Q: What does r2SCAN with HSE06 band edges give for a Se_i center in ordered ZnTe0.125Se0.875 (F-43m) (under the most favorable growth conditions for the defect)?
A: The E_f(q = +2, EF = E_VBM) is 2.34 eV, the E_f(q = +1, EF = E_VBM) is 2.44 eV, the E_f(q = 0, EF = E_VBM) is 2.71 eV, the E_f(q = -1, EF = E_VBM) is 5.69 eV and the E_f(q = -2, EF = E_VBM) is 7.28 eV.